Computed values

Formula, System, Method, Remark, Result
gaseous NbO, name: niobium monoxide, ωB97X-D3(BJ), -, Hirshfeld partial charge on niobium 0.41 e; Hirshfeld partial charge on oxygen -0.41 e; Hirshfeld spin population on the Nb atom 3.05; Hirshfeld spin population on the O atom -0.05
gaseous hexachlorodisilane (Si2Cl6), "Si atom (bonded to 3 Cl and Si; one of 2 alike), single molecule in vacuum", HSE06 ΔSCF on r²SCAN+rVV10 geometries, -, silicon 2p3/2 ionisation energy referred to the vacuum level and calibrated against one measured line 109.30 eV; shift in Si 2p3/2 core ionisation energy relative to silicon attached to 4 H in SiH4 gas 2.20 eV
a free-standing (101) film of 3 cation layers cut from tetragonal (P42/nmc) Hf0.5Zr0.5O2, "indexed on a 3.6 × 3.6 × 5.2 Å cell, Hf and Zr in alternate planes, in-plane lattice relaxed, with areas as cut, bare", HSE06 on r²SCAN+rVV10 geometries, not checked against measurements, "bulk energy difference ΔE, parent phase minus monoclinic (P21/c) phase 124.8 meV per cation"
the gas-phase ion-pair formation e⁻ + Hf(CH2Ph)Cl3 → Hf(CH2Ph)Cl2⁺ (rearranged) + Cl⁻ + e⁻, -, PBE0-D3(BJ)//ωB97X-D3(BJ), not checked against measurements, thermodynamic threshold energy at 0 K 7.19 eV
"SiMeCl3 adsorbed on fluorinated monoclinic HfO2(-111), with 18.3 F per nm²", 0.76 intact molecules per nm², r²SCAN+rVV10, "the surface is metastable, as it has a lower form", net Bader charge of the adsorbate 0.04 e; adsorption-induced vacuum level shift -0.17 eV
gaseous CoCp(N2)⁺, "quartet, cation of: (cyclopentadienyl)(dinitrogen)cobalt", B2GP-PLYP-D3(BJ)//ωB97X-D3(BJ), "the doublet is spin-contaminated, so the true gap may differ much", electronic energy of the doublet relative to the quartet 0.38 eV
reaction GeCl2Br⁺(g) → GeClBr⁺(g) + Cl(g), -, ωB97M-V//ωB97X-D3(BJ), not checked against measurements, reaction energy for dissociation at 0 K 3.45 eV
ZnSe (zinc monoselenide), interstitial As atom, DFT-r2SCAN, the spin is unsure; a lower state may be missing, "number of unpaired electrons in the +2 charge state 1; number of unpaired electrons in the +1 charge state 0.0; number of unpaired electrons in the 0 charge state 1; number of unpaired electrons in the -1 charge state 0.0; on-site magnetic moment of As in the +2 charge state, integrated over the PAW sphere 0.24 Bohr magnetons; on-site magnetic moment of As in the 0 charge state, integrated over the PAW sphere 0.23 Bohr magnetons"
amorphous Si3N4 with 4.3×10¹⁴ cm⁻² NH2 and 4.3×10¹⁴ cm⁻² NH, "reaction [C2H3O2]* + HfCp2Cl2 → Cl* + [C2H3O2]Hf(C5H5)2Cl (HfCp2Cl2 = dichlorobis(cyclopentadienyl)hafnium) at a full inhibitor layer of acetic acid (bound by AcOH + NH2* → C2H3O2* + NH3; 4.3 per nm²), less one molecule per cell,, in-plane cell area 1.16 nm², pressure of the gas 10 Pa", transition-state theory on rev-vdW-DF2//r²SCAN+rVV10, not checked against measurements; its edge-sharing tetrahedra may be unusually reactive; one patch of a glass that a learned potential made; the slab has a lower form; with estimated vibrations, "base-10 logarithm of the per-site net rate in s⁻¹ at 150 °C, assuming no competing reactions -21.7; base-10 logarithm of the per-site net rate in s⁻¹ at 250 °C, assuming no competing reactions -18.1; base-10 logarithm of the per-site net rate in s⁻¹ at 350 °C, assuming no competing reactions -15.5"
reaction 1/2 [RhCl(CO)2]2(g) + 4/3 SiH3CH3(g) → RhSi(s) + 1/3 SiHCl3(g) + 2 CO(g) + 11/6 H2(g) + 4/3 CH3(g), -, ωB97M(2) with measured sublimation enthalpies and rev-vdW-DF2's formation energy of the solid, the same calculation in ωB97M-V missed its lab check, reaction enthalpy at 298 K 1.37 eV
a-In2O3 with interstitial H, "180-atom supercell, sample 3", r²SCAN + transition-state theory, "a learned potential made the glass; the activation energy is too high, to judge by measurements", "activation energy for defect diffusion (charge +1, 100–400 °C) 1.28 eV; log₁₀(D₀ / cm² s⁻¹) for charge state +1, 100–400 °C -1.6"
monoclinic zirconium(IV) oxide, "Hg on the Zr site, M_tot = 0 μ_B at q = +2, M_tot = 1 μ_B at q = +1", HISS + one-dimensional multiphonon theory with HSE06 coupling, "the host also self-traps holes; such values missed their lab check badly, and real capture can be far faster", "direct nonradiative multiphonon hole capture cross section at T = 300 K, initial charge state +1 1.1e-17 cm²"
non-crystalline In–Ga–Zn oxide with [In]:[Ga]:[Zn] = 3:1:1, "O atom (neighbours Ga at 1.83 Å (which has 4 O), Ga at 1.89 Å (5 O), Zn at 1.97 Å (5 O)), quenched, defect-free, sample ID 4, 1 eV broadening applied, energy calibrant: measured ZnO peak", LAK with a full core hole on r²SCAN geometries, not checked against measurements; a learned potential made the glass, "σ_peak (O K-edge absorption, 1st of 2 peaks) 1.36 Mb; oxygen K-edge photoabsorption cross section at peak 2 of 2 1.27 Mb"
sapphire (aluminum(III) oxide), "complex of Ge on the Al site and the O vacancy, charge -2, spin 1/2, about C1 symmetry, nucleus: Ge with 2 O at 2.13 to 2.41 Å and 2 Al at 2.34 to 2.36 Å, part of the defect and with the most spin", r²SCAN on HSE06 geometries, the isotropic part lacks core polarization, isotropic hyperfine coupling A_iso of the ⁷³Ge nucleus -417 MHz; ⁷³Ge anisotropic hf coupling A_aniso (A∥ = A_iso + 2A_aniso) -27.6 MHz
amorphous SiO2 with 4.1 OH per nm², "band of the symmetric Si-C stretch of CH3 bonded to Si (mixed with the motion of the slab's own bonds; one mode per cell) at the reacting site before the step O-H* + O-SiMe2(NMe2)* → (O)2SiMe2* + HNMe2 (earlier: SiMe2(NMe2)2 binds at O-H and loses NMe2 as HNMe2), 1.5 nm² cell", DFT-PBEsol, "not checked against measurements; one small patch, and a learned potential made the glass; less sure, as it couples to atoms that were held; rough, from few k-points", in-plane infrared intensity Ix + Iy per cell 140 km/mol
Bi at the coincidence interface of Cu(111) with O-terminated α-quartz SiO2(0001), "substituting on the most open Cu site, one solute atom per 0.66 nm², matched at 4:1 surface cells, rotated by 0°, SiO2 strained by 2.8% and 2.8%", DFT-r2SCAN, "not checked against measurements; an idealized interface, with no sites tried inside the SiO2; the solute relaxes over 1 Å off that site", E_seg relative to a substitutional site in bulk Cu (negative if bound) -1.08 eV